Simulation summary

CrVO$_{2}$(OH)$_{2}$ (space group P2$_{1}$/c) was studied in r2SCAN+rVV10, where its density ρ equals 4.47 g/cm³, its energy relative to competing phases equals 8 meV per atom and its E$_{coh}$ per atom equals 5.13 eV atom⁻¹.

The (114) surface of ScSi (space group I41/amd) was studied in r2SCAN meta-GGA, where its E$_{vac}$ − E$_{F}$ equals 3.71 eV.

Within DFT-LDA, the (11-21) surface of Zr3Rh2IrIn3 (space group P-6) is found to have a surface energy γ of 1.68 J/m2.

Within r2SCAN meta-GGA, Ti2TaB4 (space group Imm2) is found to have an elastic shear modulus of 234 GPa and a modulus of elasticity of 539 GPa.

the In$_{2}$O$_{3}$ (100) surface (space group Pbcn) was studied in r2SCAN meta-GGA, where its surface energy γ equals 1.28 J/m2.

Within r2SCAN meta-GGA, Ru$_{2}$CuAl$_{3}$ (space group Cmmm) is found to have a mean atomic volume of 13.1 A^3/atom.

Nb$_{2}$Ni (space group Fmmm) was studied in r2SCAN meta-GGA, where its net magnetization equals 0.00 μB per atom.

ordered CdSe$_{0.5}$S$_{0.5}$ (space group Pna2$_{1}$) was studied in r2SCAN meta-GGA, where its net magnetization equals 0.00 μB per atom.

the Ba$_{4}$Sr$_{3}$LaPt$_{2}$ (11$\bar{1}$) surface (space group C2) was studied in r2SCAN meta-GGA, where its surface energy γ equals 0.43 J/m2.

LiAlSn3 (space group P-4m2) was studied in r2SCAN+rVV10, where its density ρ equals 4.77 g/cm³, its energy relative to competing phases equals 58 meV per atom, its E$_{coh}$ per atom equals 3.23 eV atom⁻¹ and its density of states at the Fermi level equals 0.05 per eV per atom.

Ti3V2O11 (space group C2) was studied in r2SCAN+U, where its net magnetization equals 0.00 μB per atom.

the CoNiB (011) surface (space group Fmmm) was studied in r2SCAN meta-GGA, where its surface energy γ equals 2.61 J/m2.

MgPt$_{3}$O$_{6}$ (space group Cmmm) was studied in r2SCAN meta-GGA, where its theoretical bandgap equals 0.54 eV.

Within r2SCAN+rVV10, Rb12Th6P2Se17 (space group P1) is found to have a bulk elastic modulus of 31 GPa.

hexagonal Na3P (space group P63/mmc) (temperature: 600, bands: hse06, doping: 21) was studied in Boltzmann transport with scattering in proportion to the density of states (r2SCAN's bands fitted to HSE06's, with spin-orbit coupling), where its S (p-type, 10²¹ cm⁻³, 600 K, 1/τ ∝ DOS) equals 127 μV/K.

HgCd$_{3}$GeTe$_{6}$ (space group Cc) was studied in HSE06 hybrid DFT, where its formation enthalpy equals -0.35 eV atom⁻¹.